DFT results

Task: estimate the MACE-MPA-0 (machine-learned potential) result for HfZnGa2 (P4/mmm).
Answer: incompressibility 129 GPa

Q: What does PBEsol give for Mg6GaAl (P4/mmm)?
A: The incompressibility is 45 GPa.

Q: What does PET-OMAD-S (machine-learned potential) give for CaHgF4 (P4/mmm)?
A: The incompressibility is 88 GPa.

Q: What does PBEsol give for AuCuSi (F-43m)?
A: The incompressibility is 138 GPa.

Task: estimate the MACE-MPA-0 (machine-learned potential) result for Pt5SiP (P4/mmm).
Answer: incompressibility 230 GPa

Task: estimate the optPBE-vdW result for ZrFeNiSi2 (I-4m2).
Answer: incompressibility 173 GPa

Q: What does PET-OMAD-S (machine-learned potential) give for MgPbSSe (R3m)?
A: The incompressibility is 59 GPa.

Q: What does HSE06 give for Ga2InNSb2 (Imm2)?
A: The incompressibility is 70 GPa.

Q: What does MACE-MPA-0 (machine-learned potential) give for Mg2Cu3Bi (R-3m)?
A: The incompressibility is 55 GPa.

Task: estimate the PET-MAD-S 1.6 (machine-learned potential) result for Ti4MoPd3 (P4/mmm).
Answer: incompressibility 150 GPa

Task: estimate the PBEsol result for Ta3W4Ru (Pmm2).
Answer: incompressibility 272 GPa

Q: What does PET-OMat-S (machine-learned potential) give for Hf2AlSiGe (Imm2)?
A: The incompressibility is 128 GPa.